Q: What does TASK on r²SCAN+rVV10 geometries give for a shorted capacitor of wurtzite Al0.67Sc0.33N (0001) between Al(111) electrodes (8 cation planes thick, ordered alloy with zigzag chains of the rarer cation, fcc Al strained to fit the film, abrupt single-domain model, with 1/3 N added for each outermost cation at its top interface, at the top electrode) (remark: the same calculation in r2SCAN+rVV10 missed its lab check; an electrode reconstructed; includes any change in the interface's bonding)?
A: The change in electron barrier height on polarisation reversal (pointing away from the electrode minus towards it) is 0.03 eV.